Simulation summary

- orthorhombic CoHfAs [Pnma], r²SCAN geometry, b < a < c setting: HSE (remark: its Fermi surface is small, so slight doping could change this greatly) G/A (ballistic) across (111) 0.0366 ×10¹⁵ S/m²
- Lu/Ta co-substituted Pca2₁ HfO₂ (Lu on 6.25% of cation sites, Ta on 6.25% of cation sites), unstressed, one Hf₂₈Lu₂Ta₂O₆₄ SQS, uniform polarization inversion, polar → tetragonal → reversed polar: r²SCAN (remark: not checked against measurements) ΔEsw (switching barrier) 79.6 meV per formula unit, energy offset of the reversed-polarization state from the starting state, without dopant migration -2.7 meV per formula unit, Ps = ΔP/2 along the c axis 51.9 μC/cm²